| Formula | Symmetry | Case | Functional | Result |
|---|---|---|---|---|
| Hf2Ti3Ge4 | #14 | (0 1 0) facet, film 3.4 angstroms in thickness | r²SCAN | mean NN distance 2.600 Å; distance between the top and bottom atomic planes of the slab 2.266 Å; shortest interatomic distance 2.561 Å |
| Ca4La | R-3m | (11-20) surface, 7.6 Å film | r²SCAN | mean NN distance 3.669 Å; distance between the top and bottom atomic planes of the slab 5.780 Å; shortest interatomic distance 3.090 Å |
| ordered Hf0.8Ti0.2C | - | (100)-oriented film, parent-cubic {310} orientation, thickness of about 7 Å, with replacement of the outermost carbon by germanium | GGA-PBEsol | mean NN distance 2.139 Å; separation of the outermost nuclei along the surface normal 7.113 Å; substituent–host nearest-neighbor distance in the film 2.030 Å |
| Cs2IrCl4Br2 | I4/mmm | (100) surface, 7.4 Å film | r²SCAN | mean NN distance 2.645 Å; distance between the top and bottom atomic planes of the slab 6.950 Å; shortest interatomic distance 2.333 Å |
| Ca3Mg4 | I4/mmm | (110) surface, 7.9 Å film | r²SCAN | mean NN distance 3.208 Å; distance between the top and bottom atomic planes of the slab 5.690 Å; shortest interatomic distance 3.021 Å |
| Cs2Ga3 | #139 | (1 0 1) facet, film 5.8 angstroms in thickness | r²SCAN | mean NN distance 3.016 Å; distance between the top and bottom atomic planes of the slab 4.225 Å; shortest interatomic distance 2.493 Å |
| Hf2RuAu6 | C2/m | (001) surface, 6.2 Å film | r²SCAN | mean NN distance 2.783 Å; distance between the top and bottom atomic planes of the slab 4.320 Å; shortest interatomic distance 2.642 Å |
| Sc2In2GaN5 | C2/m | (100) surface, 13.8 Å film | r²SCAN | mean NN distance 2.155 Å; distance between the top and bottom atomic planes of the slab 12.78 Å; shortest interatomic distance 1.890 Å |
| Au6Ag2In | #12 | (0 1 0) facet, film 8.3 angstroms in thickness | r²SCAN | mean NN distance 2.859 Å; distance between the top and bottom atomic planes of the slab 7.008 Å; shortest interatomic distance 2.837 Å |
| AuCu2 | #141 | (0 0 1) facet, film 23.0 angstroms in thickness | r²SCAN | mean NN distance 2.608 Å; distance between the top and bottom atomic planes of the slab 20.93 Å; shortest interatomic distance 2.541 Å |
| Ge3Si6C | #160 | (11-20) facet, film 3.7 angstroms in thickness | GGA-PBEsol | mean NN distance 2.184 Å; distance between the top and bottom atomic planes of the slab 2.809 Å; shortest interatomic distance 1.828 Å |
| GaSeF | #58 | two-dimensional crystal, layer count 2 | HSE06+D3 | mean NN distance 1.990 Å; separation of the outermost nuclei along the surface normal 10.28 Å; average layer spacing d_avg 6.058 Å |
| AuAg5 | #189 | (10-10) facet, film 12.9 angstroms in thickness | r²SCAN | mean NN distance 2.830 Å; distance between the top and bottom atomic planes of the slab 11.38 Å; shortest interatomic distance 2.800 Å |
| VTaCSe2 | P3m1 | sheet, 1 layer | r2SCAN+D3(BJ) | mean NN distance 2.311 Å; separation of the outermost nuclei along the surface normal 5.683 Å; a-axis length 3.226 Å |
| HfAuZn4 | #191 | (11-20) facet, film 6.4 angstroms in thickness | r²SCAN | mean NN distance 2.638 Å; distance between the top and bottom atomic planes of the slab 4.611 Å; shortest interatomic distance 2.561 Å |
| ZrAgAl | #187 | (11-20) facet, film 11.2 angstroms in thickness | r²SCAN | mean NN distance 2.734 Å; distance between the top and bottom atomic planes of the slab 9.181 Å; shortest interatomic distance 2.534 Å |